DFT results

We ran r2SCAN+U on MgCoO2 [P21/m] and found that its gain of a spin spiral over the lowest collinear order is 0.0 meV per magnetic atom, its twist of the spin spiral is 0 ° per nm, its angle from collinear of the spiral's nearest spins that turn is 0.00 ° and its share of a twist's cost that competing couplings take away is 5 %.
We ran r2SCAN+U on Mn2 O6 Pb1 [P-31m, No. 162] and found that its gain of a spin spiral over the lowest collinear order is 0.7 meV per magnetic atom, its twist of the spin spiral is 255 ° per nm, its period of the spin spiral is 14 Å and its angle from collinear of the spiral's nearest spins that turn is 86 °.